| crystal | space group | method | result |
|---|---|---|---|
| MgPtZn | Cmcm | r2SCAN | formation energy -0.65 eV per atom |
| LiNpI6 | P-31m | r2SCAN+rVV10 | sizes of spin moments (with spin-orbit coupling, Np) 2.61 μB |
| Rb3SrCa2Cl9 | P-3m1 | r2SCAN+rVV10 | electrons per atom (filled shells, Rb 4p) 6.0; band centre from the valence band top (filled shells, Rb 4p) -8.90 eV; electrons per atom (filled shells, Cl 3p) 5.8; band centre from the valence band top (filled shells, Cl 3p) -0.95 eV |
| La2Cu2Al3 | C2/m | r2SCAN | states at the Fermi level per eV per atom of its element (La 5d) 0.99; states at the Fermi level per eV per atom of its element (La 4f) 0.089; states at the Fermi level per eV per atom of its element (Cu 3d) 0.092; states at the Fermi level per eV per atom of its element (Al 3p) 0.32 |
| V7Ga | I4/mmm | r2SCAN | interband ε2 (3 eV) 25; interband ε2 (5 eV) 8.1 |
| CoFeSe4 | P2_1/c | HSE06 | theoretical least direct gap 0.17 eV |
| KCuP3O9 | P1 | r2SCAN | energy above hull 0.0 meV/atom; cohesive energy 5.04 eV/atom; density 2.73 g/cm³ |
| Au5In6 | C2/m | r2SCAN | nearest neighbours (Au–In) 2.78 Å |
| LaYCo17 | R3m | r2SCAN | resistivity times mean free path along worst axis 19.1 ×10⁻¹⁶ Ω m²; spin polarisation of current 83 % |
| LaAu11Al | C2/m | r2SCAN | resistivity times mean free path along worst axis 24.5 ×10⁻¹⁶ Ω m² |
| Ni3Rh2B2 | C2/m | r2SCAN | volume 10.0 Å³ per atom |
| Ir2ZnIn | Fm-3m | r2SCAN | volume 15.2 Å³ per atom |
| CuMgSi2O6 | C2/c | r2SCAN shifted to the HSE06 gap | refractive index at long wavelengths 1.68; electronic permittivity 2.83; refractive index at 589 nm 1.70; birefringence at long wavelengths 0.061; birefringence at 589 nm 0.068; Abbe number 52 |
| Tl3Y3PaS8 | R-3m | r2SCAN+rVV10 | electrons per atom (filled shells, Tl 6s) 1.9; band centre from the valence band top (filled shells, Tl 6s) -5.53 eV; electrons per atom (filled shells, Tl 6p) 0.9; electrons per atom (filled shells, Y 4d) 1.7; electrons per atom (filled shells, Pa 6d) 2.4; electrons per atom (filled shells, Pa 5f) 1.8 |
| Pa2GeSbH2 | P-3m1 | r2SCAN | band centre from the valence band top (filled shells, H 1s) -4.74 eV |
| CdBi2 | I4122 | r2SCAN+rVV10 | field gradient Vzz (Cd) 3.77 ×10²¹ V/m²; field gradient's asymmetry (Cd) 0.09; field gradient Vzz (Bi) -40.1 ×10²¹ V/m²; field gradient's asymmetry (Bi) 0.59; quadrupole coupling size (Bi) 410 MHz; highest NQR line (Bi) 66.3 MHz |
| Ag3AuTe2 | P-1 | r2SCAN+rVV10 | mean Bader charge (Ag) 0.20 e; mean Bader charge (Au) -0.30 e; mean Bader charge (Te) -0.15 e |
| PrTa3O9 | P2_1/m | r2SCAN | hole mass (along b) 2.8 m_e; hole mass (at 3° from [101]) 3.4 m_e; hole mass (at 26° from [10−1]) 23 m_e |
| Ti3Ru | Immm | r2SCAN | wavelength (dip in reflectance) 400 nm; reflectance (dip in reflectance) 51 % |
| α-Ti(HAsO4)2·H2O | - | r2SCAN+rVV10 | hole mass (along b) 10 m_e; hole mass (at 2° from the normal to the bc plane) 17 m_e; hole mass (at 2° from c) 49 m_e |
| TaNb2S6 | C2/m | r2SCAN+rVV10 | plasma frequency 2.80 eV; rms Fermi velocity 3.87 ×10⁵ m/s; resistivity times mean free path 25.9 ×10⁻¹⁶ Ω m²; lowest plasma frequency 0.97 eV; highest plasma frequency 3.89 eV; resistivity times mean free path along best axis 13.9 ×10⁻¹⁶ Ω m² |
| Zr5Sb3N | P6_3/mcm | r2SCAN | plasma frequency 2.47 eV; rms Fermi velocity 2.69 ×10⁵ m/s; resistivity times mean free path 23.6 ×10⁻¹⁶ Ω m²; lowest plasma frequency 2.02 eV; highest plasma frequency 3.19 eV; resistivity times mean free path along best axis 14.5 ×10⁻¹⁶ Ω m² |
| Li2SbAsS4 | Imma | r2SCAN | electron mass (along a) 0.21 m_e; electron mass (along c) 0.47 m_e; electron mass (along b) 0.79 m_e |
| Sc3TaAl8 | R3m | r2SCAN | absorption of a small sphere in water (400 to 700 nm) 12 μm²/μm³; absorption of a small sphere in water (700 to 1350 nm) 3.3 μm²/μm³ |